Simulation summary

Within PBEsol, the band of the Hf-N stretch of N bonded to two C and Hf (mixed with the rock of CH3 bonded to N; symmetric N-C stretch of CH3 bonded to N; 2 modes per cell) at the reacting site after the step Si-H* + HfCp(NMe2)3 → Si-Hf(C5H5)(NMe2)2* + HNMe2 on hydrogen-terminated silicon (100)-(2×1) with one hydrogen atom at each end of every dimer (1.2 nm² supercell) (remark: the product may have lower forms) is found to have an intensity-weighted ⟨ν̃_harm⟩ of 520 cm⁻¹. Within HSE06 at r2SCAN's lattice, the C_{Si}–H_{i} pair in zinc blende SiGe (an ordered alloy, charge 0, C3v symmetry, local vibrational mode: the highest of 4, mainly a stretch of C-H) is found to have an ω_harm (64-site cell, 1 k-point) of 2812 cm⁻¹. Within r2SCAN, the N_{Se}–V_{Se} pair in ZnSe (charge -1, Cs symmetry, local vibrational mode: the 2nd highest of 4) (remark: the structure may be metastable in r2SCAN) is found to have a wave number within the harmonic approximation of 533 cm⁻¹, an ω_harm (64-site cell, 1 k-point) of 533 cm⁻¹ and a harmonic vibrational frequency with the defect's ¹⁴N replaced by ¹⁵N of 516 cm⁻¹. The band of the C-H stretch of CH3 bonded to two Rh (the lower in wavenumber of 2 such; one mode per cell) at the reacting site after the step OMe* → O* + CH3* (earlier: OMe is adsorbed alone) on bare Rh(111) (1.0 nm² cell) was studied in r2SCAN+rVV10 (remark: such values missed their lab check in r2SCAN+rVV10; the product may have lower forms), where its wave number (harmonic) equals 2482 cm⁻¹, its anharmonic wavenumber estimated from a Morse potential equals 2347 cm⁻¹ and its harmonic frequency of the deuterated isotopologue (D replacing H) equals 1809 cm⁻¹. The band of the free N-H stretch of hydrogen-bonded NH2 bonded to Mo (one mode per cell) at the reacting site after the step O-MoOCl3* + NH3 → O-MoOCl2(NH2)* + HCl (earlier: MoOCl4 binds at O-H and loses Cl as HCl) on α-cristobalite SiO2(101) with 4.9 single silanols per nm² (1.6 nm² cell) was studied in r2SCAN+rVV10 (remark: such values missed their lab check in r2SCAN+rVV10; the product may have lower forms), where its wave number (harmonic) equals 3539 cm⁻¹ and its harmonic frequency of the deuterated isotopologue (D replacing H) equals 2599 cm⁻¹. The band of the In-O stretch of OH bonded to Ga and In (mixed with the skeletal bend at OH bonded to Ga and In; skeletal bend at Mo bonded to Cl and four O; one mode per cell) at the reacting site before the step O-MoO2Cl* + H2O → O-MoO2(OH)* + HCl (earlier: MoO2Cl2 binds at O-H and loses Cl as HCl) on OH-terminated amorphous InGaZnO4 (6.9 OH nm⁻²) (1.2 nm² supercell) was studied in PBEsol (remark: such values missed their lab check in r2SCAN+rVV10; one small patch, and a learned potential made the glass; less sure, as it couples to atoms that were held), where its wave number (harmonic) equals 404 cm⁻¹. The band of the bend of OH bonded to three Al (the 2nd highest in wavenumber of 4 such; one mode per cell) at the reacting site after the step O-H* + HfCl4 → O-HfCl3* + HCl on hydroxylated alpha-Al2O3 (1-102) carrying 4.1 × 10¹⁴ terminal and 4.1 × 10¹⁴ bridging OH per cm² (1.2 nm² supercell) was studied in r2SCAN+rVV10 (remark: such values missed their lab check in r2SCAN+rVV10; the product may have lower forms), where its wave number (harmonic) equals 1126 cm⁻¹ and its harmonic frequency of the deuterated isotopologue (D replacing H) equals 811 cm⁻¹. The band of the C-C stretch of CH3 bonded to C (mixed with the symmetric N-C stretch of CH bonded to two C and N; Ru-N stretch of N bonded to two C and Ru; the 4th highest in wavenumber of 4 such; one mode per cell) at the reacting site after the step SiH3(NiPr2) → SiH3* + NiPr2* on bare Ru(0001) (1.0 nm² cell) was studied in r2SCAN+rVV10 (remark: such values missed their lab check in r2SCAN+rVV10; the product may have lower forms), where its wave number (harmonic) equals 782 cm⁻¹ and its harmonic frequency of the deuterated isotopologue (D replacing H) equals 715 cm⁻¹. Mg on Si's site next to Si on C's site in 4H-SiC (P63mc) (4H polytype, charge +3, Cs symmetry, local vibrational mode: the 3rd highest of 4, mostly of atoms other than the defect's Si, in a phonon gap) was studied in PBEsol at r2SCAN's lattice (remark: its lab check passed, but had no case like this), where its wave number within the harmonic approximation equals 657 cm⁻¹. Within rev-vdW-DF2, the band of the rock of CH3 bonded to C (mixed with the torsion of CH3 bonded to C; skeletal bend at CH bonded to two C and N; the 8th highest in wavenumber of 8 such; one mode per cell) at the reacting site after the step SiH3(NiPr2) → SiH3* + NiPr2* on adsorbate-free Mo(110) (1.1 nm² supercell) (remark: such values missed their lab check in r2SCAN+rVV10; the product may have lower forms) is found to have a wave number (harmonic) of 350 cm⁻¹. The band of the bend of OH bonded to two La (mixed with the bend of OH bonded to three La; the 3rd highest in wavenumber of 3 such; one mode per cell) at the reacting site before the step O-H* + MoO2Cl2 → O-MoO2Cl* + HCl on hydroxylated hexagonal La2O3(0001), with 10.0 OH per nm² (1.2 nm² cell) was studied in r2SCAN+rVV10 (remark: such values missed their lab check in r2SCAN+rVV10; one of several forms of this termination), where its wave number (harmonic) equals 463 cm⁻¹ and its harmonic frequency of the deuterated isotopologue (D replacing H) equals 365 cm⁻¹. Mg on C's site next to interstitial H in C (Fd-3m) (charge -1, Cs symmetry, local vibrational mode: the 2nd highest of 4, mostly of atoms other than the defect's H and Mg) was studied in r2SCAN (remark: may depend on the cell's size and k-points), where its wave number within the harmonic approximation equals 1397 cm⁻¹. Within r2SCAN+rVV10, the band of the symmetric Si-C stretch of CH3 bonded to Si (one mode per cell) at the reacting site after the step SiMe3(NMe2) → SiMe3* + NMe2* on adsorbate-free Al(111) (1.1 nm² supercell) (remark: such values missed their lab check in r2SCAN+rVV10; the product may have lower forms) is found to have a wave number (harmonic) of 612 cm⁻¹ and a harmonic frequency of the deuterated isotopologue (D replacing H) of 551 cm⁻¹. Within PBEsol, the band of the bend of GeH bonded to three Ge (4 modes per cell) beside the reacting site before the step B2H6(g) → BH3* + BH3(g) (at two bonded surface atoms (bare Ge and bare Ge)) on otherwise H-covered Ge(110) (1.4 nm² cell) is found to have an intensity-weighted ⟨ν̃_harm⟩ of 541 cm⁻¹. The band of the antisymmetric N-H stretch of hydrogen-bonded NH2 bonded to Si (one mode per cell) at the reacting site after the step N-H* + SiMe3(NMe2) → N-SiMe3* + HNMe2 on β-Si3N4(10-10) functionalized with NH2 at 4.5/nm² and NH at 4.5/nm² (1.3 nm² supercell) was studied in PBEsol (remark: such values missed their lab check in r2SCAN+rVV10; the product may have lower forms), where its wave number (harmonic) equals 3435 cm⁻¹. The C_{As}–Li_{i} pair in GaAs (charge 0, C3v symmetry, local vibrational mode: the 2nd highest of 4, 2-fold degenerate) was studied in r2SCAN, where its wave number within the harmonic approximation equals 518 cm⁻¹, its ω_harm (64-site cell, 1 k-point) equals 534 cm⁻¹ and its harmonic wavenumber ν̃ with the defect's carbon-12 atom replaced by carbon-13 equals 499 cm⁻¹. The band of the O-H stretch of OH bonded to two Hf (2 modes per cell) at the reacting site after the step O-H* + O-HfCl3* → (O)2HfCl2* + HCl (earlier: HfCl4 binds at O-H and loses Cl as HCl; one surface proton had also moved) on hydroxylated monoclinic HfO2(001) slab carrying 7.6 bridging OH groups per square nanometer (1.1 nm² supercell) was studied in PBEsol (remark: such values missed their lab check in r2SCAN+rVV10; the product may have lower forms), where its intensity-weighted ⟨ν̃_harm⟩ equals 3713 cm⁻¹. The C_{As}–C_{As} pair in cubic BAs (charge 0, Cs symmetry, local vibrational mode: the highest of 12 found about its light atoms, mainly a stretch of B-C) was studied in RPBE at r2SCAN's lattice (remark: the structure may be metastable in r2SCAN; further local modes may be missing), where its ω_harm (64-site cell, 1 k-point) equals 917 cm⁻¹. Within RPBE at r2SCAN's lattice, the N_{O}–Si_{Y} pair in cubic Y2O3 (charge +2, C1 symmetry, local vibrational mode: the 3rd highest of 5, mainly a stretch of O-Si) (remark: its lab check passed, but had no case like this) is found to have a wave number within the harmonic approximation of 770 cm⁻¹. Within PBEsol at r2SCAN's lattice, the F_{N}–P_{N} pair in GaN (charge +2, Cs symmetry, local vibrational mode: the 3rd highest of 4, in a phonon gap) (remark: its lab check passed, but had no case like this) is found to have an ω_harm (72-site cell, 1 k-point) of 443 cm⁻¹. F_{Te} in CdTe (charge -1, C2v symmetry, local vibrational mode: the highest of 2, an asymmetric Cd-F-Cd stretch) was studied in r2SCAN, where its wave number within the harmonic approximation equals 346 cm⁻¹ and its ω_harm (64-site cell, 1 k-point) equals 346 cm⁻¹. The Re_{Mo}–H_{i} pair in 2H-MoS2 (2H polytype, at the measured lattice, charge 0, Cs symmetry, local vibrational mode: the highest of 3, mainly a stretch of S-H) was studied in r2SCAN, where its wave number within the harmonic approximation equals 2179 cm⁻¹, its harmonic frequency with the defect's H replaced by D equals 1561 cm⁻¹ and its harmonic frequency with ³⁴S substituted for ³²S at a site 1.39 Å from the defect's H equals 2177 cm⁻¹. Within RPBE at r2SCAN's lattice, N on O's site next to Si on Zn's site in wurtzite ZnO (P63mc) (charge +1, Cs symmetry, local vibrational mode: the highest of 10, shared by the defect's N and Si) (remark: its lab check passed, but had no case like this) is found to have a wave number within the harmonic approximation of 929 cm⁻¹. The C_{P}–V_{P} pair in InP (charge 0, C1 symmetry, local vibrational mode: the 3rd highest of 3, mainly a stretch of In-C) was studied in r2SCAN, where its wave number within the harmonic approximation equals 479 cm⁻¹, its ω_harm (64-site cell, 1 k-point) equals 480 cm⁻¹ and its harmonic wavenumber ν̃ with the defect's carbon-12 atom replaced by carbon-13 equals 461 cm⁻¹.